First-principles data

| crystal | symmetry | method | result |
|---|---|---|---|
| tetragonal MnPd5Au2 | I4/mmm, No. 139 | r²SCAN with spin–orbit coupling | magnetic anisotropy constant K 0.16 MJ/m³; magnetic anisotropy ΔE 0.12 meV per magnetic atom |
| triclinic Gd3AgO6 | P-1, No. 2 | DFT-r2SCAN | effective mass of electrons at an angle of 10° to the crystallographic b axis 0.92 m0; effective mass mn* for electrons 8° away from [10−1] 2.4 m0; CB effective mass me* at 31° from the a* direction 4.8 m0 |
| monoclinic Sr5CaO6 | C2/m, No. 12 | DFT-r2SCAN | minimum Ca–O interatomic distance 2.48 Å; minimum Sr–O interatomic distance 2.54 Å |
| monoclinic La6Ir2PtN | P21/c, No. 14 | DFT-r2SCAN | 5d-projected electron count per Pt site in the occupied bands 8.9; EF-referenced center of mass of the occupied Pt 5d partial DOS -3.87 eV; 2p-projected electron count per N site in the occupied bands 3.9; EF-referenced center of mass of the occupied N 2p partial DOS -2.91 eV |
| tetragonal ordered Ca2Mg0.5Zn2.5 | P4/mmm, No. 123 | DFT-r2SCAN | formation energy -0.19 eV/atom |
| monoclinic Fe2TcCl8 | C2/m, No. 12 | r²SCAN+U+rVV10 | 3d-projected electron count per Fe site in the occupied bands 6.2; centre of gravity of the occupied Fe 3d states with respect to the top of the valence band -3.75 eV; 4d-projected electron count per Tc site in the occupied bands 5.2; centre of gravity of the occupied Tc 4d states with respect to the top of the valence band -3.51 eV; 3p-projected electron count per Cl site in the occupied bands 5.4; centre of gravity of the occupied Cl 3p states with respect to the top of the valence band -2.82 eV |
| La2MnIn8 | P4/mmm | DFT-r2SCAN | minimum Mn–In interatomic distance 2.84 Å; nearest-neighbour In–In distance 3.04 Å; minimum La–In interatomic distance 3.33 Å |
| orthorhombic Zr3NiSb7 | Pnma, No. 62 | DFT-r2SCAN | imaginary part of the dielectric constant due to interband transitions at 0.5 eV 37; imaginary part of the dielectric constant due to interband transitions at 0.75 eV 34; imaginary part of the dielectric constant due to interband transitions at 1 eV 33; imaginary part of the dielectric constant due to interband transitions at 1.25 eV 33; imaginary part of the dielectric constant due to interband transitions at 1.5 eV 28; imaginary part of the dielectric constant due to interband transitions at 2 eV 26 |